{"formula": "tetragonal In2GeS", "sg": "I-42d", "xc": "r²SCAN + spin-orbit coupling", "remark": "The undoped crystal's own electrons and holes change the coefficient by 10 μV/K or more up to 10¹⁹ per cm³ at 600 K and up to 10²⁰ at 900 K, and the second set's often at heavier doping and lower temperature too. Those values, of which some even have their sign reversed, hang on the gap, and on giving electrons and holes the same relaxation time. r2SCAN usually makes a gap too narrow. HSE06 gives these bands a gap of 0.70 eV", "n_i at 300 K [per cm³]": 2.2e+15, "n_i at 600 K [per cm³]": 3.5e+17, "n_i at 900 K [per cm³]": 2.4e+18}
{"formula": "InAsTe3", "sg": "P21/m", "xc": "HSE06 + spin-orbit coupling", "n_i at 300 K [per cm³]": 2e+18, "n_i at 600 K [per cm³]": 1.4e+19, "n_i at 900 K [per cm³]": 4.1e+19}